Simulation summary

Formula  Case  Theory  Remark  Result
amorphous In-Ga-O with In:Ga = 3:1  O atom (bonded to 3 In; 3.07 Å from the defect) (the higher in shift of 2 such) at interstitial H (charge -1; as H on metal; nearest metals In at 1.9 Å, In at 2.0 Å, Ga at 3.0 Å, In at 3.1 Å and In at 3.4 Å)  r²SCAN  not checked against measurements; a learned potential made the glass; usually not the lowest form at this charge; includes a lasting rearrangement of the glass; without the cell's charged background, about 0.2 eV higher per unit of positive charge; with the core hole its sign may differ  initial-state O 1s binding energy relative to the average for oxygen in the defect-free film -0.07 eV; ΔE$_{B}$(O 1s, initial state) with respect to the same site in the defect-free cell 0.28 eV
3.0×10²¹ cm⁻³ As-doped SiC (polytype 4H, P63mc, C-site dopant fraction 6.25%)  neutral dopant in a periodic supercell, hexagonal site with 4 Si neighbors, undoped r2SCAN lattice parameters, 3m site symmetry, without SOC  r²SCAN  not checked against measurements; another form is close in energy, and other methods may prefer it; its carriers are neither clearly free nor bound; the valence band edge is ill-defined  doping shift ΔE$_{v}$ of the lowest-energy component of the split VB edge -0.382 eV; lowest-sublevel spectral weight of the split valence band edge E$_{v}$ 49 %; shift of the second-lowest VBM sublevel (doped − undoped) 0.727 eV; spectral weight of the second-lowest VBM-derived level 44 %